DFT results

When Mo incorporated on the Cd sublattice in cadmoselite (CdSe) (dopant-favourable growth limit, (Δμ_Mo, Δμ_Cd) = (0, -0.32) eV with respect to the elements) is calculated with r2SCAN+rVV10 with HSE06 band edges (remark: an unsure finite-size correction; not checked against measurements), the E_f(q = +4, EF = E_VBM) is 1.20 eV and the E_f(q = +3, EF = E_VBM) is 0.66 eV.
We ran r2SCAN + a Boltzmann size-effect model on Li (Im-3m, #229) (single-crystalline, (110) top surface, I ∥ [1-11], specularity parameter p = 0 at all surfaces) and found that its thin-film resistivity at 295 K and 5 nm thickness is 21.3 μΩ-cm, its thin-film resistivity at 295 K and 10 nm thickness is 16.2 μΩ-cm and its thin-film resistivity at 295 K and 20 nm thickness is 13.1 μΩ-cm.
We ran transition-state theory on HSE06-D3(BJ)//r2SCAN+rVV10 (no better than guessing on published processes) on the initial uptake of BCl3 with no inhibitor on bare Si(100), with buckled dimers (p(2×2)) versus amorphous Si2N2O with 1.7 NH2, 3.4 OH and 3.4 NH per nm² (precursor partial pressure 10 Pa) (remark: r2SCAN+rVV10 missed its lab check on sticking probabilities; first steps on ideal surfaces, not a film's selectivity; one patch of a glass that a learned potential made; the limits are for a further step that takes 1 s or no time; the slab has a lower form; this approach missed its lab check on selectivity; uptake on bare Si may be too high) and found that its log10 relative uptake rate (bare Si vs. Si2N2O, 600 °C, lower limit) is -2.4 and its log₁₀ of the bare Si to Si2N2O uptake-rate ratio at 600 °C (upper limit) is 0.1.
When a gain peak (mostly the rock of CH3 bonded to N; the higher in wavenumber of 2 such) in the infrared difference spectrum (after less before, reacting groups only, field normal to the surface, 20 cm-1 line width) of the step Si-H* + Hf(NEtMe)4 → Si-NEtMe* + HfH(NEtMe)3 on H-terminated Si(100)-(2×1) (one H per dimer atom) (1.2 nm² surface cell) is calculated with r2SCAN+rVV10 (remark: not checked against measurements; this method's intensities are noisy on Si and Ge, and weak ones by twofold or more; the product may have lower forms), the IR intensity gain per cell, expressed as a single line of equal peak height is 4.4 km/mol.
We ran r2SCAN+rVV10 on (2,4-dimethylpentadienyl)(ethylcyclopentadienyl)ruthenium adsorbed on a full inhibitor layer of 3-hexyne (bound by hexyne → C6H9* + ½ H2; 2.8 per nm²), less one molecule per cell, on clean (100) surface of TiN (surface cell area 1.78 nm²) (remark: not checked against measurements; its electronic state is in doubt) and found that its molecular ΔE_ads (negative for binding) is -1.00 eV.
When Ga on In's site next to a vacancy of In in bixbyite In2O3 (Ia-3) (charge -3, on the In site with 6 O at 2.18 Å and the In site with 6 O at 2.13 to 2.23 Å, atom: O with 1 Ga at 1.87 Å and 2 In at 2.12 to 2.15 Å, 1.9 Å from the defect) is calculated with r2SCAN ΔSCF (remark: such values missed their lab check), the binding-energy shift of the O 1s photoemission peak from its position in the defect-free material is -1.68 eV, the initial-state contribution to the O 1s core-level shift relative to the perfect crystal is -1.84 eV and the ΔEB(O 1s) due to final-state effects (vs. the pristine host) is 0.16 eV.
When the gas-phase dissociative ionization e⁻ + TiCp(OMe) → TiCp⁺ + OCH3 + 2 e⁻ is calculated with PBE0-D3(BJ)//ωB97X-D3(BJ) (remark: not checked against measurements), the Eth (thermochemical, 0 K) is 10.33 eV.
We ran PBE0-D3(BJ)/SMD//B3LYP-D4 with 12 explicit outer waters on the aqueous half-reaction [Cu(C7H5O2)(H2O)5]⁺ + e⁻ ⇌ [Cu(C7H5O2)(H2O)] + 4 H2O (ligand, in any protonation state: benzoate) (remark: the method's mean absolute error on like measurements is 0.19 V) and found that its standard electrode potential relative to the standard hydrogen electrode (SHE) is 0.11 V.